Simulation summary

Crystal  Symmetry  Functional  Result
Zr4AsTe5  C2/m  r2SCAN+rVV10  unscreened intraband plasma energy 2.37 eV; smallest principal Drude plasma energy ħω_p 1.23 eV; lowest plasmon energy 17.50 eV; −Re(ε)/Im(ε) at a wavelength of 633 nm 0.03; solar absorptivity of the opaque material 55 %; visible light transmittance of a 10 nm film 40 %
Ga2ZnPd2Y  P-3m1, #164  r²SCAN  unscreened intraband plasma energy 5.49 eV; smallest principal Drude plasma energy ħω_p 4.34 eV; lowest plasmon energy 13.99 eV; −Re(ε)/Im(ε) at a wavelength of 633 nm 0.74; solar absorptivity of the opaque material 34 %; visible light transmittance of a 10 nm film 37 %
RhRuP  F-43m, #216  r²SCAN  unscreened intraband plasma energy 7.47 eV; lowest plasmon energy 21.71 eV; −Re(ε)/Im(ε) at a wavelength of 633 nm 0.32; solar absorptivity of the opaque material 32 %; visible light transmittance of a 10 nm film 35 %; mean interband ε″ (800–2500 nm) 26
Zn2Pd8Se  P4/mmm, #123  r²SCAN  unscreened intraband plasma energy 4.22 eV; −Re(ε)/Im(ε) at a wavelength of 633 nm 0.49; solar absorptivity of the opaque material 34 %; visible light transmittance of a 10 nm film 23 %; bandwidth of hyperbolic dispersion 0.00 eV; mean interband ε″ (800–2500 nm) 45
Ga2Cu2PtPdTi2  P-4m2, #115  r²SCAN  unscreened intraband plasma energy 2.62 eV; smallest principal Drude plasma energy ħω_p 2.56 eV; lowest plasmon energy 14.76 eV; solar absorptivity of the opaque material 48 %; visible light transmittance of a 10 nm film 29 %; bandwidth of hyperbolic dispersion 0.00 eV
Ir2Ti  C2/m, #12  r²SCAN  unscreened intraband plasma energy 4.39 eV; smallest principal Drude plasma energy ħω_p 3.71 eV; solar absorptivity of the opaque material 39 %; visible light transmittance of a 10 nm film 11 %; bandwidth of hyperbolic dispersion 0.00 eV; mean interband ε″ (800–2500 nm) 41
Zr3Pt5  P4/mmm  r²SCAN  unscreened intraband plasma energy 4.18 eV; smallest principal Drude plasma energy ħω_p 3.36 eV; lowest plasmon energy 12.44 eV; solar absorptivity of the opaque material 51 %; visible light transmittance of a 10 nm film 32 %; bandwidth of hyperbolic dispersion 0.00 eV
Bi2PtBa  Cmmm, #65  r2SCAN+rVV10  unscreened intraband plasma energy 2.73 eV; smallest principal Drude plasma energy ħω_p 2.35 eV; lowest plasmon energy 10.38 eV; solar absorptivity of the opaque material 49 %; visible light transmittance of a 10 nm film 30 %; bandwidth of hyperbolic dispersion 0.00 eV
CuMg4Y  Pmma, #51  r²SCAN  unscreened intraband plasma energy 3.99 eV; smallest principal Drude plasma energy ħω_p 3.15 eV; lowest plasmon energy 11.15 eV; −Re(ε)/Im(ε) at a wavelength of 633 nm 0.86; solar absorptivity of the opaque material 28 %; visible light transmittance of a 10 nm film 25 %
Al4IrNiSr2  Amm2, #38  r²SCAN  unscreened intraband plasma energy 3.86 eV; smallest principal Drude plasma energy ħω_p 2.65 eV; lowest plasmon energy 13.38 eV; −Re(ε)/Im(ε) at a wavelength of 633 nm 0.42; solar absorptivity of the opaque material 42 %; visible light transmittance of a 10 nm film 45 %
In2Sc6B  Fm-3m, #225  r²SCAN  unscreened intraband plasma energy 1.77 eV; lowest plasmon energy 13.09 eV; −Re(ε)/Im(ε) at a wavelength of 633 nm 0.12; solar absorptivity of the opaque material 49 %; visible light transmittance of a 10 nm film 32 %; mean interband ε″ (800–2500 nm) 26
Mg4BaSi2  Cmmm, #65  r²SCAN  unscreened intraband plasma energy 3.98 eV; smallest principal Drude plasma energy ħω_p 3.43 eV; lowest plasmon energy 11.87 eV; solar absorptivity of the opaque material 45 %; visible light transmittance of a 10 nm film 16 %; bandwidth of hyperbolic dispersion 0.00 eV